First-principles data

1. Ca2TiSnO6 (space group P4/mmm): r2SCAN+rVV10 (remark: doubtful: it includes the strain energy of another functional's geometry) E_f -2.9 eV per atom
2. TiPtSi (space group Pnma): DFT-PBE E_f -1.0 eV per atom
3. ordered AlTe0.25Se0.5S0.25 (space group P3m1): DFT (LDA) (remark: doubtful: it includes the strain energy of another functional's geometry) E_f -0.7 eV per atom
4. AuNiPdSn (space group P3m1): DFT-PBEsol E_f -0.1 eV per atom